Calculated properties

compound & space group & case & theory & result \\
\hline
YV$_{x}$Cr$_{1-x}$O$_{3}$ (x = 0.5) & No. 62 & random substitutional alloy & r2SCAN+U & mixing energy 2.2 meV/atom; interaction parameter 0.044 eV per shared site; net spin moment 0.00 μB/atom; density 5.64 g/cm³; volume above Vegard's law -0.3 % \\
Ag$_{2}$Ga$_{2}$Se$_{3}$S & No. 5 & point defect V$_{\mathrm{Se}}$, 4c site (0.24, 0.24, 0.27) & HSE & transition level above valence band (+2/0) 0.73 eV; transition level below conduction band (+2/0) 0.92 eV; transition level above valence band (0/-1) 1.35 eV; transition level below conduction band (0/-1) 0.29 eV \\